First-principles data

At the r2SCAN+rVV10 level, the reaction [CHO2]* + MoO2Cl2 → Cl* + [CHO2]MoO2Cl* at a full inhibitor layer of HCOOH (bound by HCOOH + OH* → CHO2* + H2O; 4.5 per nm²), less one molecule per cell, on a-Al2O3 (7.2 OH/nm²) (1.11 nm² periodic slab model) (remark: one patch of a glass that a learned potential made; other bonds change too; the slab has a lower form) shows a Bader net atomic charge of the reacting Al at the saddle point of 2.59 e, a Bader net atomic charge of the reacting O at the saddle point of -1.33 e, a Bader net atomic charge of the reacting Mo at the saddle point of 2.54 e and a Bader net atomic charge of the reacting Cl at the saddle point of -0.78 e.
According to r2SCAN+rVV10, the reaction N-AlEt2* + H → N-AlEt* + C2H6 (ligand's removal by a hydrogen atom; following N-H* + AlEt3 → N-AlEt2* + C2H6; the grafted Al is bonded to one N and one NH2 of the surface) on NH2- and H-covered AlN(10-10), each outermost Al bearing one NH2 and each outermost N one H (0.93 nm² simulation cell) has a Bader net atomic charge on the reacting Al atom, transition state of 2.38 e, a Bader net atomic charge on the reacting C atom, transition state of -0.55 e and a Bader net atomic charge on the reacting H atom, transition state of -0.22 e.